compound & method & remark & interstitial O migration energy along [310] [eV] & interstitial O migration energy along [-130] [eV] \\
\hline
O diffusion along the Σ5 (001) twist grain boundary in bcc Mo & r2SCAN & this method missed its lab check & 1.06 & 1.06 \\